Simulation summary

## bare Mo(110), surface Mo atom (bonded to 10 Mo, and to O of the adsorbate; 0.1 Å above the adsorbate-free surface's top heavy atom) beside intact adsorbed SiMe3(OH), coverage 0.89 per nm²
r2SCAN on r2SCAN+rVV10 geometries results
Bader charge of Mo (ground state): 0.20 e
Bader charge of Mo (with the core hole, counting its charge): -0.23 e